Computed values

| compound | space group | case | functional | average volume per atom [Å3/atom] |
|---|---|---|---|---|
| Ni3N | P6322 | +2.4% biaxial strain in the (10-10) plane | r2SCAN | 9.8 |